Computed values

Q: What does PBEsol give for a V_Au^0 center (site 3 of 3) in CuAg6Au5 in Immm (36-atom simulation cell, with respect to the elemental phases)?
A: The formation enthalpy is 1.2 eV.